DFT results

Calculations on LuMn2Sn2 (I4/mmm, no. 139) with HSE06 (remark: not the ground state) yield a density of states within about 0.2 eV of the Fermi energy of 0.520 states/eV per atom and a highest spin moment of any atom of 4.279 μB.
With PBEsol, we obtain for W5Mo (C2/m, no. 12) (biaxial ε∥ = +1.2%, (100) plane) a density of states within about 0.2 eV of the Fermi energy of 0.493 states/eV per atom, a strain energy Es of 7.691 meV per atom and an average in-plane stress (σxx + σyy)/2 (tensile > 0) of 6.745 GPa.